DFT results

With PBEsol, we obtain for an orthorhombic Re-Ru compound Re3Ru(100) slab in No. 44 (4.1 Å thin film) a WF of 4.57 eV.
Calculations on a cubic Nb-V-Mo compound NbVMo2(110) slab in No. 225 (8.8 Å thin film) with HISS+SOC yield a WF of 4.65 eV.
With r²SCAN, we obtain for a (010) slab of Bi2InSbTe6 (slab thickness of about 10 Å, surface indexed in the ordered cell) a WF of 4.26 eV.
Calculations on a tetragonal Rh-Pd-Zn compound RhPd4Zn5(101) slab in No. 123 (8.9 Å thin film) with r²SCAN yield a WF of 4.28 eV.